Calculated properties

Crystal & Symmetry & System & Theory & Result \\
\hline
ordered In0.6Al0.4As(11-20) surface & R3m, no. 160 & 8.4 Å film & DFT (r2SCAN) & surface formation energy 0.61 J/m^2 \\
BaHfNi4Al6 & P6/mmm, no. 191 & - & DFT-PBEsol & length of lattice vector a 5.268 Å; c lattice constant 7.939 Å \\
ordered Sn0.25Si0.75(100) surface & P2/m, no. 10 & 17.1 Å film, hydrogen-capped & HSE06@PBE & calculated electronic band gap 0.94 eV \\
rock-salt YSb & Fm-3m & (001) surface, 9.2 Å film & PET-OMat-S (machine-learned potential) & surface formation energy 0.53 J/m^2 \\